orthorhombic Ag₂Au₃Zn in Cmmm | r²SCAN | formation energy: -0.12 eV per atom
orthorhombic Al₂B₂Mn₂Ni in Cmmm | RPA@r²SCAN (remark: doubtful: it includes the strain energy of another functional's geometry) | formation energy: -0.48 eV per atom
Na3VTe4 in P-43m | r²SCAN+SOC | formation energy: -0.68 eV per atom
Sn2GeSiP4 in I-4 | r²SCAN | formation energy: 0.12 eV per atom
triclinic HfPtTe₄ in P1 | PET-OMAD-S (machine-learned potential) (remark: doubtful: it includes the strain energy of another functional's geometry) | formation energy: -0.51 eV per atom
C6H8Ga2O4 in P-1 | r²SCAN+D3(BJ) | formation energy: -0.63 eV per atom
Sn2Zn3Se2Te3 in Imm2 | GGA-PBEsol | formation energy: -0.25 eV per atom
tetragonal Cd₂CuO₆Sn₃ in P4mm | r²SCAN+rVV10 | formation energy: -1.06 eV per atom
orthorhombic GaLiSe₄Sn in Aem2 | r²SCAN | formation energy: -0.73 eV per atom
rhombohedral sodium cyanide (NaCN) in R3m | HSE | formation energy: -0.14 eV per atom; vs experiment: NaCN (Fm-3m): formation enthalpy -90.71 kJ/mol
cubic copper gallium sulfide (CuGaS₂) in F4̄3m | SevenNet-0 (machine-learned potential) | formation energy: -0.51 eV per atom
Pb2Bi2S5 in P3m1, P3m1 order with 21% unlike pairs | rev-vdW-DF2 | formation energy: -0.49 eV per atom
orthorhombic Ga₂GeO₅ in Cmcm | GGA-PBEsol | formation energy: -1.86 eV per atom
hexagonal AlTaTi in P6₃/mmc | PET-OMAD-S (machine-learned potential) | formation energy: -0.27 eV per atom
tetragonal As₄Pt₄Zr₃ in I4̄2m | r²SCAN+D3(BJ) | formation energy: -0.92 eV per atom
tetragonal calcium thioaluminate (CaAl₂S₄) in I422 | GGA-PBEsol | formation energy: -1.40 eV per atom
triclinic HPRb in P1 | GGA-PBEsol | formation energy: -0.31 eV per atom
tetragonal PSSb₂Sc₄ in P4/mmm | r²SCAN | formation energy: -1.43 eV per atom
trigonal MoO₆W₂ in P3̄1m | vdW-DF2 | formation energy: -2.15 eV per atom
orthorhombic Cd₂Mg₂S₂SeTe in Amm2 | LDA (remark: doubtful: it includes the strain energy of another functional's geometry) | formation energy: -0.88 eV per atom
Co2ZrSi2 in I4/mmm | PET-OMat-S (machine-learned potential) | formation energy: -0.80 eV per atom
Ta3Au2 in I4/mmm | TM | formation energy: -0.14 eV per atom
orthorhombic MgN₅Ti₄ in Immm | PET-MAD-S 1.6 (machine-learned potential) | formation energy: -1.85 eV per atom
triclinic C₁₁H₁₇NS₃ in P1 | r²SCAN+D3(BJ) | formation energy: -0.12 eV per atom
tetragonal MnZnZr₂ in P4/mmm | mBEEF | formation energy: -0.13 eV per atom
orthorhombic La₂Mg₄NdPd₄ in Immm | GGA-PBEsol | formation energy: -0.56 eV per atom
Hf4TiSSe9 in P3m1 | HSE (remark: doubtful: it includes the strain energy of another functional's geometry) | formation energy: -1.47 eV per atom
triclinic C₁₁H₁₅AgCl₂N₂O₂ in P1 | MACE-MPA-0+D3(BJ) (machine-learned potential) | formation energy: -0.33 eV per atom
orthorhombic Nb₂Se₅ in Pmmn | r²SCAN+D3(BJ) | formation energy: -0.55 eV per atom
LaBiO3 in C2/m | LDA (remark: doubtful: it includes the strain energy of another functional's geometry) | formation energy: -2.51 eV per atom
orthorhombic O₃Pb₂Pd in Immm | r²SCAN | formation energy: -0.91 eV per atom
monoclinic Pt₂Si₂TiW in P2₁/m | PET-OMat-S (machine-learned potential) | formation energy: -0.66 eV per atom